Computed values

Ta₂CuRuNi₂Ga₂ (C222) | LDA (remark: doubtful: it includes the strain energy of another functional's geometry) | formation energy per atom: -0.28 eV atom⁻¹
Mg₄Pd₃AuAl₂ intermetallic (C2) | r²SCAN | density of states within about 0.4 eV of the Fermi energy: 0.340 states/eV per atom | largest normal-mode wavenumber at the simulation cell's Brillouin-zone center: 390.6 1/cm | energy relative to the composition-weighted average of Mg₂Pd₂Al and Mg₂Au₂Al in their Immm forms: -9.406 meV per atom